Calculated properties

| crystal | space group | method | spectral extent of optical hyperbolicity [eV] | avg. Im ε_inter for λ from 800 to 2500 nm |
|---|---|---|---|---|
| Ca4MgAg | No. 123 | r2SCAN | 0.00 | 20 |
| Sc3Mg2Hf2 | No. 65 | r2SCAN | 0.00 | 36 |